Calculated properties

clean m-HfO2(-111), surface Hf atom (bonded to 6 O, and to C of the adsorbate; 0.8 Å below the adsorbate-free surface's top heavy atom) beside intact adsorbed GaMe3, adsorbate coverage of 0.76 per nm²; r2SCAN ΔSCF on r2SCAN+rVV10 geometries (remark: its lab check passed, but had no case like this; its calibration, in a metal, may not carry over; less sure for a transition metal in a compound); Hf 4f7/2 binding energy (referenced to the vacuum level of the adsorbate-free surface, calibrated to one measured line) 21.64 eV